Simulation summary

r²SCAN predicts that K<sub>2</sub>Mn<sub>3</sub>S<sub>4</sub> [No. 13] has an average Bader volume of K of 21.6 Å3, an average Bader volume of Mn of 13.3 Å3 and an average Bader volume of S of 32.0 Å3. r²SCAN gives BaSrIn2Sn2 [P63/mmc] a C11 of 76.5 GPa, a C12 of 24.0 GPa, a C13 of 25.5 GPa, a C33 of 35.6 GPa and a C44 of 28.4 GPa.